Simulation summary

Compound, Symmetry, System, Theory, Result
TaSnSe2, P63/mmc, "Hf substituting for Ta, 1 in 8", HISS, DOS within ~0.4 eV of E_F 0.327 states/eV per atom
Cu5IrZr6, Cmmm, -, r2SCAN meta-GGA, ΔH_f -0.3 eV/atom
K3H2GeNO3, P-1, -, GW (G0W0 from HSE06), computed largest gap near E_F 6.038 eV; computed occupied-unoccupied gap 6.038 eV
Lu3S8Sm, P1, -, HSE06 hybrid DFT, magnetic moment per atom 0.4 μB per atom